Computed values

Q: What does r2SCAN on HSE06 geometries give for a substitutional zirconium impurity at the aluminum site next to a nitrogen monovacancy in wurtzite aluminum nitride in P6₃mc (charge +1, spin 1/2, about Cs symmetry, nucleus: Al with 4 N at 1.89 to 1.90 Å, 3.19 Å from the atom with the most spin)?
A: The quadrupole coupling eQVzz/h of ²⁷Al is 1.19 MHz and the net spin on the atom (in its Voronoi cell) is 0.033 electrons.